Task: estimate the DFT (LDA) result for TaAg [Pm-3m].
Answer: mixing energy relative to Ta and Ag in the Im-3m structure 537.3 meV/atom